Computed values

Pb2S3 (C2/m) by HISS+SOC (remark: doubtful: the gap is so narrow that the bands may be crossed or inverted) -> computed min. direct gap 0.061 eV
IrO8Pt2Ru (Immm) by DFT-HSE06 (remark: doubtful: the cells may be in different spin or electronic states, so their differences needn't come from the stated change) -> magnetization M 0.08 μB/atom